Formula, Space group, System, Functional, Remark, Result
O3 Ti1 V1, R-3, +2% biaxial strain parallel to (11-20), GGA-PBE, -, largest local magnetic moment (spin contribution) 1.592 μB; E_strain 7.090 meV/atom; average in-plane stress (σ_xx + σ_yy)/2 (tensile > 0) 5.502 GPa
MnBr2, -, sheet, r2SCAN0, -, largest local magnetic moment (spin contribution) 4.616 μB
cubic Mo4GaSe8, -, -2.4% biaxial strain parallel to (110), GGA-PBEsol, -, largest local magnetic moment (spin contribution) 0.136 μB; E_strain 8.661 meV/atom; average in-plane stress (σ_xx + σ_yy)/2 (tensile > 0) -3.859 GPa
Zr3Fe2Sb3P, P63/mcm, -, GGA-PBE, -, largest local magnetic moment (spin contribution) 2.650 μB
RbCuAlN2, P-4m2, +1% biaxial strain in the (001) plane, HSEsol, -, largest local magnetic moment (spin contribution) 0.545 μB
F10 Fe1 Ga2 Mn1, C2/m, +3% biaxial strain parallel to (001), GGA-PBE, -, largest local magnetic moment (spin contribution) 4.061 μB; average in-plane stress (σ_xx + σ_yy)/2 (tensile > 0) 3.387 GPa
Re1 Se8 Ta1 W2, Pmm2, uniaxial strain ∥ [001]: +0.8%, PBE+D3(BJ), doubtful, largest local magnetic moment (spin contribution) 0.129 μB
Mo2 Re1 Se8 W1, P-6m2, -, LDA, -, largest local magnetic moment (spin contribution) 0.002 μB
Pt1 Se4 V1, P2/m, -, HSE, -, largest local magnetic moment (spin contribution) 1.687 μB
Mo2 Na1 O4, I4_1/amd, -, GGA-PBEsol, -, largest local magnetic moment (spin contribution) 1.308 μB
MnSO3F, P21/c, -, PBE+U, -, largest local magnetic moment (spin contribution) 4.540 μB
Al1 Fe2 Mn1, R-3m, -, WC, -, largest local magnetic moment (spin contribution) 2.001 μB